According to LAK on r2SCAN geometries, a Zn atom (bonded to 3 O; to 4 O without the defect; 1.85 Å from the defect) at an O vacancy (charge +2; the missing O was bonded to 3 Zn; nearest metals Zn at 1.8 Å, Zn at 1.9 Å, Ga at 3.0 Å, Ga at 3.1 Å and Ga at 3.2 Å) in non-crystalline Ga-Zn oxide of metal composition Ga:Zn = 1:2 (remark: such values missed their lab check; a learned potential made the glass; includes a lasting rearrangement of the glass) has a zinc-67 quadrupolar coupling C_Q of 47.4 MHz.